{"compound": "Hf3ZrC4", "space_group": "No. 123", "system": "(110) face, 6.9 Å slab", "method": "DFT-HSE06", "work function [eV]": 3.82}
{"compound": "Hf6CuAs2", "space_group": "No. 189", "system": "(10-10) face, 12.7 Å slab", "method": "DFT-PBEsol", "work function [eV]": 3.90}
{"compound": "SrMg2Au4Al", "space_group": "No. 166", "system": "(10-10) face, 3.9 Å slab", "method": "DFT-HSE06", "work function [eV]": 3.06}
{"compound": "CsPrS2", "space_group": "R-3m", "system": "(11-20) surface, 8.4 Å film", "method": "DFT-PBEsol", "work function [eV]": 2.76}
{"compound": "V2IrC", "system": "(11-20) film, about 7 Å thick (on the ordered crystal's own axes), with Co for the outermost Ir", "method": "DFT-r2SCAN", "remark": "doubtful: the cells may be in different spin or electronic states, so their differences needn't come from the stated change", "work function [eV]": 4.06}
{"compound": "AgCu2", "system": "thin (11-20)-oriented layer, roughly 8 Å in thickness, a {211} face of the cubic parent, outermost silver substituted with aluminum", "method": "DFT-HSE06", "remark": "doubtful", "work function [eV]": 4.24}
{"compound": "Sc5Co4Cu", "space_group": "No. 123", "system": "(110) face, 8.7 Å slab", "method": "DFT-PBEsol", "work function [eV]": 3.87}
{"compound": "VCoNi2Si5", "space_group": "No. 44", "system": "(010) face, 5.7 Å slab", "method": "TM", "work function [eV]": 4.80}
{"compound": "CoCuSn6", "space_group": "R-3", "system": "(10-10) surface, 7.0 Å film", "method": "BEEF-vdW", "work function [eV]": 4.28}
{"compound": "LaPdAuGe2", "system": "(100) film, about 9 Å thick (on the ordered crystal's own axes)", "method": "MS-PBEl", "work function [eV]": 3.94}
{"compound": "HfZrSn", "space_group": "No. 189", "system": "(10-10) face, 6.7 Å slab", "method": "DFT-PBEsol", "work function [eV]": 3.98}
{"compound": "MgSc2Zn", "space_group": "No. 123", "system": "(110) face, 4.7 Å slab", "method": "DFT-PBEsol", "work function [eV]": 3.53}
{"compound": "Fe", "space_group": "No. 191", "system": "(11-20) face, 3.8 Å slab", "observed": "Fe (Im-3m): work function 4.67 eV", "method": "MGGAC", "work function [eV]": 4.75}
{"compound": "Ti3FeRh2", "space_group": "P4/mmm", "system": "(101) surface, 8.4 Å film", "method": "DFT-r2SCAN", "work function [eV]": 3.60}
{"compound": "TaAl6", "system": "thin (101)-oriented layer, roughly 8 Å in thickness, a {771} face of the cubic parent, outermost aluminum substituted with gallium", "method": "DFT-HSE06", "work function [eV]": 4.05}
{"compound": "RuNi2Cu", "space_group": "No. 187", "system": "(11-20) face, 6.4 Å slab", "method": "DFT-r2SCAN", "work function [eV]": 4.58}